Computed values

- LaRhGe2 [Cmcm, #63], (001) slab, 8.7 Å film: DFT (r2SCAN) work function φ 3.9 eV
- BaZnIn3 [I4mm, #107], magnesium atom occupying a zinc lattice site (Mg(Zn)), 1 in 5: WC electronic density of states near the Fermi level (within about 0.4 eV) 0.376 states/eV per atom
- Sr8MgIn2 [Immm, #71], (010) slab, 9.6 Å film: hybrid DFT (HSE06) work function φ 2.5 eV
- MoRh2Al [P4/mmm], (110) surface, 6.0 Å film: v2-sregTM electronic density of states near the Fermi level (within about 0.2 eV) 0.910 states/eV per atom
- Ti2VCN2 [I4mm, #107], boron atom occupying a carbon lattice site (B(C)), 1 in 5: DFT (LDA) electronic density of states near the Fermi level (within about 0.4 eV) 0.471 states/eV per atom
- Sn3S4Se2 [C2/m, #12], two-dimensional (2D) nanosheet, 1 layer: rev-vdW-DF2 (remark: doubtful) electron effective mass 0.36 mₑ
- La2Rh3Zn [R-3m, #166], neutral rhodium vacancy (V(Rh)), 24-atom cell: DFT (r2SCAN) electronic density of states near the Fermi level (within about 0.4 eV) 0.469 states/eV per atom
- PtSnTe [Pca2_1, #29]: DFT (LDA) electronic density of states near the Fermi level (within about 0.4 eV) 0.171 states/eV per atom
- Pt3Pd3Ge2Si [P-6, #174], gallium atom occupying a silicon lattice site (Ga(Si)), 16.7% Ga: AM05 electronic density of states near the Fermi level (within about 0.4 eV) 0.235 states/eV per atom
- Ba3Sb2P [P-62m, #189], tin atom occupying an antimony lattice site (Sn(Sb)), 25% Sn: SCAN net spin magnetisation per cell 1 μ_B, highest spin moment of any atom 0.224 μ_B
- 1T-PtSe2: r2SCAN+D3(BJ)-ATM electronic density of states near the Fermi level (within about 0.4 eV) 0.176 states/eV per atom
- ScHfAg [Pnma, #62]: hybrid DFT (HSE06) (remark: doubtful: it includes the strain energy of another functional's geometry) enthalpy of formation -0.1 eV atom⁻¹